| Crystal | Case | Method | Remark | (+2/+1) charge transition level above the VBM of 4H-SiC [eV] | EC − ε(+2/+1) of 4H-SiC [eV] | +2/+1 CTL referenced to the VBM of amorphous SiO2 [eV] | Depth of the (+2/+1) defect level below the conduction band edge of amorphous SiO2 [eV] |
|---|---|---|---|---|---|---|---|
| V_O near the SiO2/4H-SiC(1-100) interface | 2.0 Å deep in the a-SiO2 layer measured from interface 1, bonded to 2 Si | HSE06 hybrid DFT | one site in one model; one charge is only metastable; this method missed its lab check | -0.08 | 3.21 | 2.12 | 5.35 |